Q: What does r2SCAN+rVV10 give for KTl3U2S6 (C2/m)?
A: The density-of-states mass of conduction electrons is 8.7 m_0, the effective DOS N<sub>c</sub> (T = 300 K) is 6.4e+20 cm^-3, the ΔE to next CB (same spin) is 0.04 eV, the effective mass of holes is 2.8 m_0, the DOS effective mass m*<sub>DOS</sub> (holes) is 3.6 m_0 and the effective density of states at the valence band edge at 300 K is 1.7e+20 cm^-3.

Q: What does r2SCAN+rVV10 give for triclinic C<sub>5</sub>H<sub>6</sub>N<sub>3</sub>Br (P-1)?
A: The E<sub>hull</sub> is 280 meV per atom, the energy of cohesion is 4.60 eV atom⁻¹ and the mass density is 1.94 g/cm^3.